Computed values

When La2MgBi [P4/mmm] is calculated with r2SCAN+rVV10, the magnetic moment is 0.0 μB/atom. We ran r2SCAN+U on ordered Ba0.75Sr0.25CoO3 [Pmm2] and found that its magnetic moment is 0.0 μB/atom. We ran r2SCAN+U on RbKMnO4 [Pnma] and found that its magnetic moment is 0.1 μB/atom. We ran r2SCAN on Zr2Co3 [Cmce] and found that its magnetic moment is 0.0 μB/atom. We ran r2SCAN on Ti7As4 [C2/m] and found that its magnetic moment is 0.0 μB/atom. We ran r2SCAN on PbTh2N2 [I4/mmm] and found that its magnetic moment is 0.0 μB/atom. We ran r2SCAN on Zr3Ag4 [I4/mmm] and found that its magnetic moment is 0.0 μB/atom. When Ti4Co7Sn6 [R-3m] is calculated with r2SCAN, the magnetic moment is 0.0 μB/atom.